DFT results

crystal	symmetry	system	theory	remark	classical hole trapping barrier from configuration-coordinate potential energy curves, defect charge -1 before capture [eV]
monoclinic HfO2	P21/c	Cd on Hf's site, net spin 0 μB at charge 0 and 1 μB at charge -1	HSE06	a lower electronic state was found; one charge is never the lowest (negative U); one vibration describes it poorly; the host also self-traps holes; such barriers missed their lab check, and real ones can be far lower	0.29